DFT results

r2SCAN+rVV10//rev-vdW-DF2 run on the reaction Al(CH3)3* + MoO2F2* → Al(CH3)3F* + MoO2F* on Mo(110) (remark: this method puts whole depositions too far uphill) finished: energy change of the surface reaction, each species adsorbed on its own = -0.13 eV
r2SCAN+rVV10//rev-vdW-DF2 run on Langmuir–Hinshelwood step AlH3F* + RuF4* → RuHF4* + AlH2F* on Ru(0001) (remark: this method puts whole depositions too far uphill) finished: energy change of the surface reaction, each species adsorbed on its own = 0.51 eV